SiH4 adsorbed on Si-terminated NiSi2(111) precovered with 5.2 CH2CHCH2 per nm², 1.15 nm² cell | optB88-vdW//rev-vdW-DF2 (remark: the same calculation in rev-vdW-DF2 missed its lab check on clean surfaces; the surface itself rearranges; the layer has a lower arrangement that the search missed; the search may have missed a lower arrangement of the layer) | ΔE_ads (negative for stable adsorption) -0.33 eV | coverage-induced change in adsorption energy from the clean surface (positive if weaker) -0.07 eV
GaMe3 adsorbed on bare WC(0001), ending in W, coverage 1.14 per nm², intact | r2SCAN+rVV10 in VASP (remark: this method missed its lab check; at best metastable, as a reacted form is lower in r2SCAN+rVV10) | binding energy to the surface (negative if bound) -2.18 eV
H₂O adsorbed on Ru(0001) with a precoverage of 2.9 CH₂CHCH₂ nm⁻², 1.02 nm² cell | optB88-vdW//rev-vdW-DF2 (remark: the same calculation in rev-vdW-DF2 missed its lab check on clean surfaces) | ΔE_ads (negative for stable adsorption) -0.44 eV
SiH₄ adsorbed on Si-terminated Mo₃Si(110) precovered with 7.4 Br per nm², 1.35 nm² cell | RPBE//rev-vdW-DF2 (remark: the same calculation in rev-vdW-DF2 missed its lab check on clean surfaces) | ΔE_ads (negative for stable adsorption) 0.10 eV
Al(CH3)3 adsorbed on Rh(211) precovered with 1.7 hfac per nm², 1.78 nm² cell, hfac: hexafluoroacetylacetonate | rev-vdW-DF2 (remark: this method missed its lab check on clean surfaces; the layer rearranges into a higher form than its reference, and a lower one may exist; an adsorbed state may be short-lived; it may split as it lands; the layer has a lower arrangement that the search missed; the search may have missed a lower arrangement of the layer) | ΔE_ads (negative for stable adsorption) -2.29 eV
Rh(CH₂CHCH₂)(CO)₂ on Si-terminated MnP-type RhSi(011) (cell axes b < a < c) pre-covered with 12.6 H/nm², 1.58 nm² cell | r2SCAN+rVV10//rev-vdW-DF2 (remark: the same calculation in rev-vdW-DF2 missed its lab check on clean surfaces; the layer rearranges into a higher form than its reference, and a lower one may exist) | ΔE_ads (negative for stable adsorption) -1.84 eV | coverage-induced change in adsorption energy from the clean surface (positive if weaker) 1.32 eV
HCOOH adsorbed on bare monoclinic HfO2(001), coverage 0.95 per nm², intact | r2SCAN+rVV10 (remark: the surface is metastable, as it has a lower form; at best metastable, as a reacted form is lower in r2SCAN+rVV10; a bond of the surface opens) | binding energy to the surface (negative if bound) -2.88 eV
Ti(NMe2)4 adsorbed on fluorinated bixbyite Y2O3(111), with 3.1 bridging F per nm², coverage 0.52 per nm², intact | RPBE-D3//r2SCAN+rVV10 (remark: not checked against measurements) | binding energy to the surface (negative if bound) -1.54 eV
Al(N(CH3)2)3 adsorbed on Al-terminated θ-CuAl2(001) precovered with 6.6 I per nm², 1.83 nm² cell | r2SCAN+rVV10//rev-vdW-DF2 (remark: the same calculation in rev-vdW-DF2 missed its lab check on clean surfaces) | ΔE_ads (negative for stable adsorption) -0.81 eV
NO on Ir(111) at an initial Cp coverage of 1.9 nm⁻², 1.61 nm² cell | rev-vdW-DF2 (remark: this method missed its lab check on clean surfaces; the layer has a lower arrangement that the search missed) | ΔE_ads (negative for stable adsorption) -2.30 eV
O₂ adsorbate on α-quartz SiO₂(101̄0), vicinal silanol density 7.6 nm⁻², coverage 0.76 per nm², intact | rev-vdW-DF2//r2SCAN+rVV10 (remark: the same calculation in r2SCAN+rVV10 missed its lab check) | binding energy to the surface (negative if bound) -0.09 eV
Ti(NMe2)4 adsorbed on fluorinated rutile TiO2(110), with 5.2 terminal F and 5.2 bridging F per nm², coverage 0.87 per nm², intact | r2SCAN+rVV10 (remark: not checked against measurements; the gap nearly closes, so it's sensitive to the cell and method; depends on the slab's thickness; the surface is metastable, as it has a lower form; at best metastable, as a reacted form is lower in r2SCAN+rVV10) | binding energy to the surface (negative if bound) -1.75 eV
H₂O on I-precovered Mo(110) (6.2 I/nm²), 1.12 nm² cell | RPBE//rev-vdW-DF2 (remark: the same calculation in rev-vdW-DF2 missed its lab check on clean surfaces) | ΔE_ads (negative for stable adsorption) 0.07 eV | coverage-induced change in adsorption energy from the clean surface (positive if weaker) 0.36 eV
CoCl₂ adsorbed on Si-terminated CoSi₂(111) precovered with 10.8 H per nm², 1.12 nm² cell | optB88-vdW//rev-vdW-DF2 (remark: the same calculation in rev-vdW-DF2 missed its lab check on clean surfaces) | ΔE_ads (negative for stable adsorption) -3.33 eV | coverage-induced change in adsorption energy from the clean surface (positive if weaker) 0.04 eV
SiH₂I₂ adsorbate on the CoSi(100) slab with mixed Co–Si termination and a pre-existing I adlayer of 5.1 atoms/nm², 1.17 nm² cell | optB88-vdW//rev-vdW-DF2 (remark: the same calculation in rev-vdW-DF2 missed its lab check on clean surfaces; it may split as it lands; the search may have missed a lower arrangement of the layer) | ΔE_ads (negative for stable adsorption) -0.50 eV
SiHCl₃/PF₃-covered δ-Ni₂Si(100) (b < a < c, Ni-terminated, 2.9 PF₃/nm²), 1.05 nm² cell | RPBE//rev-vdW-DF2 (remark: the same calculation in rev-vdW-DF2 missed its lab check on clean surfaces; the layer rearranges into a higher form than its reference, and a lower one may exist; an adsorbed state may be short-lived; it may split as it lands) | ΔE_ads (negative for stable adsorption) 0.17 eV | coverage-induced change in adsorption energy from the clean surface (positive if weaker) 0.79 eV